Calculated properties

1. tetragonal silane (SiH4) (I-42m): r²SCAN+D4 lattice energy 17.5 kJ/mol
2. HCl (Cmc21): r²SCAN+rVV10 lattice energy 29.1 kJ/mol
3. ScC2O4Br3 (C2/m): r²SCAN+rVV10 lattice energy 191.7 kJ/mol
4. triclinic disilyl telluride (Si2H6Te) (P-1): r²SCAN+D4 lattice energy 50.6 kJ/mol
5. monoclinic C4O2S4 (P21/c): r²SCAN+D4 lattice energy 93.3 kJ/mol, lattice energy without the dispersion term 42.1 kJ/mol
6. monoclinic C7H2NBr3 (P21/m): r²SCAN+rVV10 lattice energy 107.9 kJ/mol, lattice energy without the dispersion term 43.6 kJ/mol
7. monoclinic AlH2Cl (C2/m): r²SCAN+D4 lattice energy 37.5 kJ/mol
8. rhombohedral trifluorosilane (SiHF3) (R3m): optB86b-vdW lattice energy 41.6 kJ/mol
9. C6H4O4S2 (P1): r²SCAN+D4 lattice energy 137.8 kJ/mol